Calculations on the Cu-H pair (Cu on Ru's site and interstitial H) in Ru (space group P6<sub>3</sub>/mmc, hexagonal) (96-atom host supercell) with r²SCAN (remark: not checked against measurements; only an order of magnitude, with no vibrational entropy) yield a common logarithm of the equilibrium pair formation constant at 100 °C (pairs over the product of unbound solutes, each normalised per host atom, at infinite dilution) of 1.8 and a common logarithm of the equilibrium pair formation constant at 400 °C (pairs over the product of unbound solutes, each normalised per host atom, at infinite dilution) of 1.5.
Calculations on gaseous ZnEt2(NHMe2) (name: (dimethylamine)diethylzinc) with binary-encounter-Bethe (BEB) theory on G0W0 levels//ωB97X-D3(BJ) (remark: not checked against measurements) yield a total ionization cross section at an incident electron energy of 70 eV of 24.3 Å², a total ionization cross section at an incident electron energy of 100 eV of 23.9 Å², a total ionization cross section at an incident electron energy of 200 eV of 19.5 Å², a total ionization cross section at an incident electron energy of 500 eV of 11.9 Å² and a total ionization cross section at an incident electron energy of 1000 eV of 7.37 Å².
With r²SCAN+rVV10//rev-vdW-DF2, we obtain for *C<sub>6</sub>H<sub>6</sub> + *O → *cyclo[CCHCHCHCHCH] + *OH on the (100) facet of Rh (remark: the same calculation in rev-vdW-DF2 missed its lab check) an activation energy E<sub>a</sub> (reference: reactants adsorbed separately) of 1.35 eV.
Calculations on a SnS-type PbSnSSe monolayer with Sn and S on top and Pb and Se on the bottom (paraelectric phase, on the ferroelectric lattice) with PBEsol (remark: not checked against measurements) yield a relative energy E<sub>rel</sub> with the polar configuration as reference of 37.07 meV per 4-atom cell.
Calculations on the reaction Ge2H5* + H* → GeH2* + GeH4(g) (elimination from an adsorbed fragment; the group's GeH3 leaves with the other site's H, and its Ge atom bonds to that site) at the two atoms of one dimer (Ge-Ge2H5 and Ge-H) on otherwise hydrogen-covered, 2×1-reconstructed (001) surface of silicon (simulation cell of area 2.36 nm²) with transition-state theory on HSE06-D3(BJ)//r²SCAN+rVV10 with a CCSD(T) cluster correction (remark: not checked against measurements; this method's largest rise lies between other states) yield a log_10 of the elementary rate constant k in s⁻¹ for passage over the barrier at T = 400 °C of -4.2, a log_10 of the elementary rate constant k in s⁻¹ for passage over the barrier at T = 600 °C of 0.1, a log_10 of the elementary rate constant k in s⁻¹ for passage over the barrier at T = 800 °C of 2.8 and a log_10 of the elementary rate constant k in s⁻¹ for passage over the barrier at T = 1000 °C of 4.7.
With HSE06 on r²SCAN geometries, we obtain for an O atom (bonded to 4 In; 3.08 Å from the defect) at an O vacancy holding one H (charge -1; as H on metal; the missing O was bonded to 2 In and 1 Ga; nearest metals In at 1.6 Å, In at 2.1 Å, Ga at 2.4 Å, Zn at 3.6 Å and In at 3.9 Å) in amorphous In-Ga-Zn-O (In:Ga:Zn = 10:1:1) (remark: such values missed their lab check; a learned potential made the glass; it may ionize in a larger cell; metals trap two of the electrons, and in HSE06 such forms are almost never as stable as charge +1) a C_Q(¹⁷O) of -3.13 MHz.
With r²SCAN+rVV10//rev-vdW-DF2, we obtain for SiH<sub>3</sub>SiH<sub>2</sub>* on Si-terminated TaSi<sub>2</sub>(10-12) precovered with 11.8 Si*/nm² (A = 1.53 nm²) (remark: the same calculation in rev-vdW-DF2 missed its lab check on clean surfaces; the clean surface was searched harder than the layer) an adsorption energy difference from the bare surface (positive if weaker) of 0.46 eV.
Calculations on the WC (33-62) twin with r²SCAN + Landauer transport (remark: this method missed its lab check on pure metals' clean boundaries) yield an ASR (area-specific resistance) of 13.3 fΩ m², an average probability of electron reflection of 78.4 % and an area-normalized Landauer conductance of 0.05899 ×10¹⁵ S/m².
Calculations on a Ga atom (bonded to 4 O; 3.98 Å from the defect) at an O vacancy (charge +2; the missing O was bonded to 4 In; nearest metals In at 2.2 Å, In at 2.6 Å, In at 2.7 Å, In at 3.1 Å and In at 3.6 Å) in amorphous In-Ga-Zn-O (In:Ga:Zn = 3:1:1) with r²SCAN (remark: not checked against measurements; a learned potential made the glass; without the cell's charged background, about 0.2 eV higher per unit of positive charge; with the core hole its sign may differ) yield a Ga 1s binding energy shift in the initial-state approximation, relative to the Ga mean in the pristine film of 0.41 eV and an initial-state ΔBE(Ga 1s) vs. the same atom without the defect of 0.05 eV.
Calculations on a defect pair of a Zr-on-Al substitution and a Mg-on-Al substitution in corundum (Al<sub>2</sub>O<sub>3</sub>) (charge +1, spin 1/2, about C1 symmetry, nucleus: O with 3 Al at 1.84 to 2.02 Å and 1 Mg at 2.37 Å, with the most spin) with r²SCAN on HSE06 geometries yield an eQV_zz/h at the ¹⁷O nucleus of -8.48 MHz and an atomic spin population (Voronoi partitioning) of 0.523 electrons.
With RPBE, we obtain for O diffusion along the coincidence interface of Rh(111) with TiN(001) (near-coincidence 16:11 cell, rotated through 4.3°, TiN layer under 2.4% and -0.8% in-plane strain) (remark: the same calculation in r2SCAN missed its lab check; an idealized interface) an energy change on segregation from the lowest-energy site in bulk Rh (negative if energetically favourable) of -1.97 eV.
With binary-encounter-Bethe (BEB) theory on G0W0 levels//ωB97X-D3(BJ), we obtain for gaseous c-C4HF7 (name: heptafluorocyclobutane) (remark: not checked against measurements) a total ionization cross section at an incident electron energy of 15 eV of 0.204 Å², a total ionization cross section at an incident electron energy of 20 eV of 1.59 Å², a total ionization cross section at an incident electron energy of 30 eV of 5.81 Å², a total ionization cross section at an incident electron energy of 50 eV of 10.8 Å², a total ionization cross section at an incident electron energy of 70 eV of 13.1 Å² and a total ionization cross section at an incident electron energy of 100 eV of 14.1 Å².